formula & symmetry & case & functional & remark & quadrupole coupling eQVzz/h of ¹⁴N [MHz] & net spin on the atom (in its Voronoi cell) [electrons] \\
\hline
aluminum nitride & - & defect pair of a substitutional Mg impurity at the Al site and a substitutional Zn impurity at the Al site, charge +1, spin 3/2, about C1 symmetry, nucleus: N with 2 Al at 1.87 Å, 1 Zn at 2.00 Å and 1 Mg at 2.04 Å, 3.31 Å from the atom with the most spin & r²SCAN on HSE06 geometries & the ground state is unsure & 4.18 & 0.513 \\
h-boron nitride & P6$_3$/mmc & defect pair of a substitutional Be impurity at the B site and a substitutional Si impurity at the B site, at the measured lattice, charge +1, spin 1/2, about C1 symmetry, nucleus: N with 3 B at 1.42 to 1.45 Å, 2.45 Å from the atom with the most spin & r²SCAN on HSE06 geometries & - & -0.57 & 0.045 \\